{"compound": "CaGeO3", "space_group": "C2/c", "method": "DFT (r2SCAN)", "ΔE(VB1–VB2) [eV]": 0.00}
{"compound": "monoclinic Al₄CaSi₂O₁₁", "space_group": "Cc", "method": "DFT (r2SCAN)", "ΔE(VB1–VB2) [eV]": 0.11}
{"compound": "monoclinic Er₂SmNa₃Te₆", "space_group": "C2/m", "method": "r²SCAN+rVV10", "ΔE(VB1–VB2) [eV]": 0.00}
{"compound": "triclinic C₁₃H₁₄O₃S", "space_group": "P1̄", "method": "r²SCAN+rVV10", "ΔE(VB1–VB2) [eV]": 0.00}
{"compound": "ErScO2Te", "space_group": "P21/m", "method": "DFT (r2SCAN)", "ΔE(VB1–VB2) [eV]": 0.53}
{"compound": "double half-Heusler InNi₂Ti₂Sb", "method": "DFT (r2SCAN)", "ΔE(VB1–VB2) [eV]": 0.00}
{"compound": "rhombohedral IrAgK₂Br₆", "space_group": "R3̄", "method": "r²SCAN+rVV10", "ΔE(VB1–VB2) [eV]": 0.08}
{"compound": "monoclinic C₁₂H₂₄N₂O₂", "space_group": "P2₁/c", "method": "r²SCAN+rVV10", "ΔE(VB1–VB2) [eV]": 0.00}
{"compound": "monoclinic RuP₄", "space_group": "C2/c", "method": "DFT (r2SCAN)", "ΔE(VB1–VB2) [eV]": 0.11}
{"compound": "monoclinic AlSr₂SiP", "space_group": "P2₁/m", "method": "r²SCAN+rVV10", "ΔE(VB1–VB2) [eV]": 0.38}
{"compound": "SrSn3Te4", "space_group": "P4/mmm", "method": "r²SCAN+rVV10", "ΔE(VB1–VB2) [eV]": 0.30}
{"compound": "monoclinic C₁₀H₁₄O₂", "space_group": "P2₁", "method": "r²SCAN+rVV10", "ΔE(VB1–VB2) [eV]": 0.00}
{"compound": "cubic Au₃Sm₃Sb₄", "space_group": "I4̄3d", "method": "r²SCAN+rVV10", "ΔE(VB1–VB2) [eV]": 0.00}
{"compound": "orthorhombic LiZn(CO₃)(OH)", "space_group": "Pmn2₁", "method": "DFT (r2SCAN)", "ΔE(VB1–VB2) [eV]": 0.00}
{"compound": "monoclinic C₁₂H₁₄Br₂N₂Zn", "space_group": "C2/c", "method": "r²SCAN+rVV10", "ΔE(VB1–VB2) [eV]": 0.00}
{"compound": "monoclinic RuTeSe", "space_group": "P2₁/c", "method": "DFT (r2SCAN)", "ΔE(VB1–VB2) [eV]": 0.25}
{"compound": "trigonal ordered CaBr₁.₅Cl₀.₅", "space_group": "P3̄m1", "method": "r²SCAN+rVV10", "ΔE(VB1–VB2) [eV]": 0.27}
{"compound": "triclinic C₂₀H₃₂CdN₄O₆S₂", "space_group": "P1̄", "method": "r²SCAN+rVV10", "ΔE(VB1–VB2) [eV]": 0.24}
{"compound": "triclinic C₁₂H₁₆BN₆NaS₃", "space_group": "P1̄", "method": "r²SCAN+rVV10", "ΔE(VB1–VB2) [eV]": 0.18}
{"compound": "monoclinic Bi₂NdTl₃S₆", "space_group": "C2/m", "method": "r²SCAN+rVV10", "ΔE(VB1–VB2) [eV]": 0.61}
{"compound": "AsPO5", "space_group": "C2/c", "method": "DFT (r2SCAN)", "ΔE(VB1–VB2) [eV]": 0.12}
{"compound": "monoclinic RhYNa₂O₄", "space_group": "P2/m", "method": "DFT (r2SCAN)", "ΔE(VB1–VB2) [eV]": 0.52}
{"compound": "trigonal MgBaO₂", "space_group": "P3₁21", "method": "DFT (r2SCAN)", "ΔE(VB1–VB2) [eV]": 0.00}
{"compound": "monoclinic AuLaTe₂", "space_group": "Pm", "method": "r²SCAN+rVV10", "ΔE(VB1–VB2) [eV]": 0.17}